Simulation summary

Task: estimate the r2SCAN result for TiAl [P4/mmm] (L10 structure, in tension along [110], other stresses relaxed).
Answer: length of the most stretched Ti–Ti bond at 0% tensile strain 2.811 angstrom, length of the most stretched Ti–Ti bond at 1% tensile strain 2.839 angstrom, length of the most stretched Ti–Ti bond at 2.5% tensile strain 2.881 angstrom and length of the most stretched Ti–Ti bond at 5% tensile strain 2.951 angstrom